First-principles data

[r²SCAN] Cs4Pb4Cl3F9 (P4mm): net magnetic moment μ = 0.00 μB/atom
[r2SCAN+rVV10] Li6PdPt2 (P6/mmm): net magnetic moment μ = 0.00 μB/atom
[r²SCAN] lithium azide (R-3m): theoretical density = 1.70 g cm⁻³, formation energy ΔEcp relative to the most competing phases = 46 meV per atom, cohesive energy (E_coh) = 4.11 eV atom⁻¹, N(EF) = 0.29 per eV per atom; vs experiment: LiN3 (monoclinic, C2/m): density 1.83 g/cm³
[r2SCAN, of the electrons alone, at long wavelengths] Cu2CdSiSe4 (Pmn21): n_max − n_min = 0.076, refraction index = 2.853
[r²SCAN] LiMo2S4 (I4_122), wavelength: 633, thickness: 10: CIE 1976 colour parameter b* = 13, chroma = 13, solar absorptance of a flat surface = 70 %, light transmittance τv of a layer of thickness 10 nm under daylight illumination = 48 %, hyperbolic bandwidth = 0.00 eV, reflectance contrast between polarisations at 633 nm = 7 points
[r²SCAN] Tb2NiAsP (P6_3/mmc) (remark: 4f moments left out): net magnetic moment μ = 0.00 μB/atom
[HSE06 with spin-orbit coupling] indium oxide iodide (Pmmn): calculated energy gap = 1.80 eV
[r2SCAN, harmonic] WTeO6 (P21/c), element: Te: lowest zone-centre optical mode frequency calculated with r2SCAN (negative if imaginary) = 71 cm⁻¹, highest optical phonon frequency at the Gamma point calculated with r2SCAN without LO/TO splitting = 982 cm⁻¹, lowest cell-doubling phonon frequency (r2SCAN, negative if imaginary) = 56 cm⁻¹, largest-magnitude imaginary frequency in the r2SCAN phonon spectrum (shown as negative, 0 if none) = 0 cm⁻¹, upper limit of the r2SCAN phonon spectrum = 990 cm⁻¹, average phonon frequency ⟨ω⟩ calculated with r2SCAN = 409 cm⁻¹
[r²SCAN] Ta4Ni3H (Amm2): net magnetic moment μ = 0.00 μB/atom
[PBE] Ba4CdSi6 (P-6m2): minimum directional plasma frequency = 1.65 eV, maximum plasma frequency over all directions = 2.33 eV, square root of the Fermi-surface average of v_F² = 3.34 10⁵ m/s, ρ0λ = 47.6 10⁻¹⁶ Ω m², resistivity times electron mean free path along the axis where the product is smallest = 31.4 10⁻¹⁶ Ω m², worst-axis ρλ product = 64.2 10⁻¹⁶ Ω m²
[HSE06] aluminum oxide bromide (P2_1/c): calculated Eg (direct) = 4.81 eV
[Boltzmann equation in PET-MAD, on a structure that the potential relaxed and DFT didn't] ZnThN2 (R-3m), temperature: 300: coherence (tunnelling) conductivity normalised to total κL at 300 K (BTE, MLIP force constants) = 1 %, relative contribution of four-phonon processes to the scattering of heat-carrying modes at 300 K, from the Boltzmann transport equation with a machine-learned potential = 8 %, phonon mean free path at 50% cumulative lattice thermal conductivity at 300 K (BTE, machine-learning potential) = 80.3 nm